Computed values

Li4Ca2MgSi2N6 (C2/m)
functional: r2SCAN shifted to the HSE06 gap
refractive index at long wavelengths: 2.05
electronic permittivity: 4.21
refractive index at 589 nm: 2.10
birefringence at long wavelengths: 0.049
birefringence at 589 nm: 0.052
Abbe number: 30

BeCs2GeO4 (Fddd)
functional: DFT-r2SCAN
energy above hull: 69 meV/atom
cohesive energy: 4.64 eV/atom
density: 4.43 g/cm³

Y4ZrSb5 (yttrium zirconium antimonide) (I4/m)
functional: r2SCAN+rVV10
mean interband ε2 from 800 to 2500 nm: 9.5

Hf2Si (hafnium silicide) (Pnma)
functional: DFT-r2SCAN
reflectance (450 nm): 51 %
reflectance (550 nm): 54 %
reflectance (633 nm): 52 %
reflectance (650 nm): 52 %

LaScZn4 intermetallic (P6/mmm)
functional: DFT-r2SCAN
interband ε2 (0.5 eV): 54
interband ε2 (0.75 eV): 38
interband ε2 (1 eV): 29
interband ε2 (1.25 eV): 23
interband ε2 (1.5 eV): 20
interband ε2 (2 eV): 13

HfTlS2Cl (P2_1/m)
functional: DFT-HSE06
theoretical band gap: 2.14 eV

Li4TiIrO6 (C2)
functional: DFT-r2SCAN
nearest neighbours (Ti–O): 1.96 Å
nearest neighbours (Ir–O): 2.00 Å
nearest neighbours (Li–O): 2.05 Å

GaI2Cl (P-1)
functional: r2SCAN+rVV10
electron density of states mass: 1.3 m_e
effective density of conduction states at 300 K: 3.5e+19 per cm³
distance to the next conduction band: 0.66 eV
hole mass: 3.3 m_e
hole density of states mass: 5.2 m_e
effective density of valence states at 300 K: 2.9e+20 per cm³

FeCu3BiY2Sr3O12 (Amm2)
functional: r2SCAN+U
net magnetic moment: 0.18 μB/atom

Ag3Au6Ge (P21/m)
functional: DFT-r2SCAN
plasma frequency: 5.16 eV
rms Fermi velocity: 7.80 ×10⁵ m/s
resistivity times mean free path: 15.1 ×10⁻¹⁶ Ω m²
lowest plasma frequency: 4.73 eV
highest plasma frequency: 5.83 eV
resistivity times mean free path along best axis: 12.5 ×10⁻¹⁶ Ω m²

Mg2Zn2Al intermetallic (P4/mbm)
functional: DFT-r2SCAN
elastic constant (C11): 118 GPa
elastic constant (C12): 45.3 GPa
elastic constant (C13): 37.5 GPa
elastic constant (C33): 88.5 GPa
elastic constant (C44): 28.9 GPa
elastic constant (C66): 29.7 GPa

Mg2ZrAl intermetallic (P4/mmm)
functional: DFT-r2SCAN
resistivity times mean free path along worst axis: 23.1 ×10⁻¹⁶ Ω m²

ZrPtZnIn (F-43m)
functional: DFT-r2SCAN
volume: 17.9 Å³/atom

MoRh5In4 (P4/mmm)
functional: DFT-r2SCAN
states at the Fermi level: 0.45 per eV per atom

Li2HfF6 (lithium hafnium fluoride) (P-31m)
functional: DFT-r2SCAN
shear modulus: 42.7 GPa
Young's modulus: 106 GPa
Poisson ratio: 0.24
density: 5.21 g/cm³
hydrostatic bulk modulus: 66.4 GPa
universal anisotropy index: 0.37

Bi2S3O12 (R-3)
functional: DFT-r2SCAN
field gradient Vzz (S): 0.80 ×10²¹ V/m²
field gradient's asymmetry (S): 0.97
quadrupole coupling size (S): 1.35 MHz
highest NQR line (S): 0.773 MHz